{"compound": "non-crystalline GeSe", "system": "reaction Ge-Se + HCl → Ge-Cl + H-Se of one molecule with one Ge-Se bond, for one 2.55 Å Ge–Se bond chosen for its low-energy transition state, attacked Ge coordinated by 2 Se, leaving Se by 2 Ge, Ge–Se–Ge angle 107°", "method": "transition-state theory on r²SCAN+rVV10", "remark": "not checked against measurements; a learned potential made the glass; the attacked bond doesn't fully break; no tunnelling or back reaction", "log10 of the prefactor in s⁻¹ (including the zero-point term, 25 °C)": 13.4, "log10 of the rate constant in s⁻¹ (once the molecule is beside the bond, 400 °C)": 11.0, "log10 of the rate per bond in s⁻¹ (in equilibrium with the gas at 1 bar, 400 °C)": 3.1, "log10 of the prefactor in s⁻¹ (including the zero-point term, 400 °C)": 13.0, "log10 of the rate constant in s⁻¹ (once the molecule is beside the bond, 900 °C)": 11.7, "log10 of the rate per bond in s⁻¹ (in equilibrium with the gas at 1 bar, 900 °C)": 4.3}
{"compound": "cyclo[CCCCHCHCH] adsorbed on Si-terminated tetragonal WSi2(112) precovered with 14.5 Si per nm²", "system": "slab cell with a surface area of 1.24 nm²", "method": "rev-vdW-DF2", "remark": "the surface itself rearranges; the layer rearranges into a lower form than its reference; the search may have missed a lower arrangement of the layer", "net Bader charge on the adsorbate [e]": -2.00, "work function change on adsorption [eV]": -0.46, "highest harmonic wavenumber of the adsorbate [cm-1]": 3089}
{"compound": "diamond cubic Si", "space_group": "Fd-3m", "system": "Au on Si's site next to Ga on Si's site, net spin 2 μB at charge 0 and 1 μB at charge -1", "method": "r2SCAN", "remark": "the spin is unsure; such values missed their lab check", "emission width at 0 K (electron capture at charge 0) [eV]": 0.06, "emission width at 0 K (hole capture at charge -1) [eV]": 0.10}
{"compound": "S-doped (21-31) twin boundary in hcp Ru", "system": "interstitial segregant, 1.07 atoms/nm² of boundary", "method": "LAK + Landauer transport", "remark": "the same calculation in r2SCAN missed its lab check on pure metals' clean boundaries; may not be converged", "specific resistance added to the clean boundary's [fΩ m²]": -0.014, "specific resistance [fΩ m²]": 0.764, "mean electron reflection probability [%]": 53.7, "Landauer conductance per area [×10¹⁵ S/m²]": 0.7034}
{"compound": "perovskite-type SrZrO3 in which lanthanum replaces 1 of the strontium atoms and nitrogen replaces 1 of the oxygen atoms in 8 formula units", "system": "configuration: lowest-energy found, stress: none, space group: Pm, axes: pseudocubic (a ≤ b ≤ c)", "method": "PBEsol", "remark": "not checked against measurements; the cell is polar, so this may be a frozen ferroelectric's response; includes local shifts around the defects", "ionic polarization from formal charges [μC/cm²]": 1.6}
{"compound": "Al(C2H5)3* → Al(C2H5)2* + C2H5* on iPr-amd-precovered (0.6 nm⁻²) Al/Ni-terminated NiAl(110)", "system": "1.64 nm² cell, iPr-amd: N,N'-diisopropylacetamidinate", "method": "harmonic transition-state theory on RPBE//rev-vdW-DF2", "remark": "may be too fast, as any rise to the separated fragments isn't counted", "log10 of the reaction probability per collision from the gas (300 °C, if the layer doesn't block it)": -11.5}
{"compound": "low quartz (silica)", "system": "Zr_Si–Al_Si center, charge 0, C1 symmetry, atom: the defect's Al, with 4 O as neighbours", "method": "r2SCAN", "on-site force constant (stiffest axis, with all other atoms held) [eV/Å²]": 38.2, "on-site force constant (middle axis, with all other atoms held) [eV/Å²]": 28.8, "on-site force constant (softest axis, with all other atoms held) [eV/Å²]": 14.8}
{"compound": "reaction Si2H6* → 2 SiH3* on Ni/Si-terminated NiSi(111) precovered with 6.9 Cl per nm²", "system": "slab cell with a surface area of 1.16 nm²", "method": "rev-vdW-DF2", "remark": "this method missed its lab check on clean surfaces' barriers; the surface itself rearranges; the layer rearranges into a higher form than its reference, and a lower one may exist; only an estimate, as no saddle converged; it binds differently on the clean surface", "energy of the transition state less that on the clean surface, both relative to the gas [eV]": 0.71}
{"compound": "gas-phase ion-pair formation e⁻ + Zr(NMe2)(OH)3 → Zr(OH)3⁻ + NMe2⁺ (rearranged) + e⁻", "method": "CCSD(T)//ωB97X-D3(BJ)", "remark": "not checked against measurements", "thermochemical threshold energy at 0 K [eV]": 9.10}
{"compound": "Ga vacancy-2H complex in the near-interface region of Al2SiO5 on GaN(0001)", "system": "Ga-face GaN(0001)/Al2SiO5, interface no. 1, 3.5 Å on the GaN side", "method": "HISS", "remark": "one site in one model; a metastable level in HSE06; the same calculation in HSE06 missed its lab check", "transition level above valence band of GaN (0/-1) [eV]": 1.76}
{"compound": "product complex of the gas-phase ligand exchange NiH(tmeda)Cl + SiH4 → NiH2(tmeda) + SiH3Cl", "system": "triplet; tmeda: tetramethylethylenediamine", "method": "ωB97X-V", "Ni-Cl distance (bond that the reaction breaks) [Å]": 4.40, "Ni-Cl Mayer bond order (bond that the reaction breaks)": 0.03, "Si-H distance (bond that the reaction breaks) [Å]": 1.79, "Si-H Mayer bond order (bond that the reaction breaks)": 0.45, "Ni-H distance (bond that the reaction forms) [Å]": 1.68, "Ni-H Mayer bond order (bond that the reaction forms)": 0.45}
{"compound": "orthorhombic-phase Hf0.5Zr0.5O2 with TiN(111) top and bottom electrodes and 5.6 O atoms added per nm²", "system": "O atom (bonded to 1 Al at 1.78 Å, 1 Hf at 2.10 Å and 1 Zr at 2.22 Å; bonded to the added Al; 3.7 Å into the orthorhombic Hf0.5Zr0.5O2 from the electrode's outer plane that the polarization points away from) at Al on Zr's site (3.1 Å into the orthorhombic Hf0.5Zr0.5O2 from the electrode's outer plane that the polarization points away from) in a stack", "method": "r²SCAN ΔSCF", "remark": "atoms' shifts narrowly missed their lab check; one small model of the interface; the oxide has a head-to-head domain wall", "core-level O 1s binding-energy shift (relative to the same atom without the defect) [eV]": 0.00}